Crystal & System & Functional & Remark & Core-level Hf 4f7/2 binding energy (from the vacuum level of the adsorbate-free surface, calibrated to one measured line) [eV] \\
\hline
hydroxylated monoclinic HfO₂(1̄11) surface (2.3 terminal OH/nm², 2.3 bridging OH/nm²) & surface Hf atom (bonded to 6 O; 1.5 Å below the adsorbate-free surface's top heavy atom) beside the adsorbed product of the step O-H* + (O)2Hf(C5H5)(NMe2)* → (O)3Hf(C5H5)* + HNMe2 (earlier: HfCp(NMe2)3 binds at O-H and loses NMe2 as HNMe2, then the grafted group loses NMe2 as HNMe2 to another O-H), coverage 0.76 × 10¹⁴ cm⁻² & PBEsol ΔSCF on r2SCAN+rVV10 geometries & its lab check passed, but had no case like this; its calibration, in a metal, may not carry over; the product may have lower forms; less sure for a transition metal in a compound & 21.33 \\
(101) surface of α-cristobalite SiO₂ with a single-silanol density of 4.9 nm⁻² & Hf atom (bonded to 4 O, and to 2 O of the surface) of intact adsorbed Hf(OMe)4, coverage 0.61 × 10¹⁴ cm⁻² & HSE06 ΔSCF on r2SCAN+rVV10 geometries & its lab check passed, but had no case like this; its calibration, in a metal, may not carry over; less sure for a transition metal in a compound & 21.73 \\